Calculated properties

The 30° Shockley partial dislocation on the basal plane in gallium nitride (GaN) (#186) (Burgers vector 1/3⟨1-100⟩, line along ⟨11-20⟩, glide plane (0001), core structure: Ga core: glide set, with its core atoms paired along the line; N core: glide set, unreconstructed, dipole array with cores 15 Å apart) was studied in HSE06 on r²SCAN geometries (remark: this method missed its lab check; the cell has little or no gap, so it may not be converged; may be wrong, to judge by measurements), where its E_HOMO − E_VBM(bulk) over both dislocation cores, with bulk Eg = 3.21 eV equals 1.38 eV and its lowest unoccupied level relative to the bulk VBM (over both cores, bulk band gap 3.21 eV) equals 1.73 eV.